An O atom (bonded to 3 Ga; 2.82 Å from the defect) at an O vacancy (charge +2; the missing O was bonded to 3 Ga and 1 Zn; nearest metals Ga at 1.9 Å, Zn at 2.4 Å, Ga at 2.4 Å, Ga at 2.5 Å and Ga at 3.2 Å) in amorphous Ga-Zn-O with Ga:Zn = 5:1 was studied in HSE06 on r2SCAN geometries (remark: such values missed their lab check; a learned potential made the glass), where its ¹⁷O QCC (C_Q) equals 5.44 MHz.